First-principles data

- zinc-blende GeSi (F-43m), W on Si's site, ordered model, charge -1, 1 unpaired electron: r²SCAN (remark: the force constants are rough; sensitive to a small gap between the defect's levels) W–Ge stretching force constant for the 4 nearest Ge neighbors 11.0 eV/Å²